Simulation summary

compound & system & theory & remark & average relative lattice constant change expected on relaxing the supercell [%] & linear lattice dilation per unit dopant density [Å^3] & computed strain-only band gap change ΔE_g on doping [eV] \\
\hline
nitrogen-doped SiGe (F-43m) with a dopant concentration of 3.7×10²⁰ atoms/cm³ (1.56% of the germanium replaced) & ordered alloy host, periodically repeated neutral impurities of 3m point symmetry, r2SCAN lattice of the dopant-free host & DFT-r2SCAN & not checked against measurements & -0.238 & -6.49 & -0.011 \\